Computed values

When a Ba atom occupying a Hf lattice site in ordered Hf0.5Zr0.5O2 in No. 65 is calculated with DD-RSH-CAM, the transition level above valence band (-1/-2) is 1.72 eV and the transition level below conduction band (-1/-2) is 4.80 eV.
We ran HISS on a Ge atom occupying a Zn lattice site in zinc blende ZnTe (overall spin moment 1 μB when the defect charge is +1, 0 μB when it is 0) (remark: this method missed its lab check) and found that its transition level above valence band (+1/0) is 1.00 eV and its transition level below conduction band (+1/0) is 1.63 eV.